DFT-r2SCAN predicts that ZnIr₂S₄(110) (space group Fd3̄m) (outermost layer S, subsurface Ir and, on the other side, outermost layer ZnIrS₂, subsurface S) has a mean E_surf of 1.24 J/m² and a tensile surface stress averaged over both faces and all in-plane directions of 0.1 N/m.

r2SCAN+rVV10 predicts that SrZnAsI (space group R3̄m) has a volume of 29.5 Å^3/atom.

r2SCAN+rVV10 predicts that LaNI (space group C2/m) has an electron affinity of the monolayer of 4.43 eV, a layer thickness d (between outermost atomic centres) of 7.11 angstrom, a monolayer strain on release from the crystal of 0.0 %, a bulk interlayer spacing of 10.52 angstrom and a shortest interlayer contact of 4.19 angstrom.

r2SCAN with HSE06 band edges gives Te vacancy in Ag2TeO3 (space group P21/c) (in equilibrium with the phases into which the crystal would decompose) (remark: further charges may be stable) a defect formation energy at mid-gap of 2.98 eV.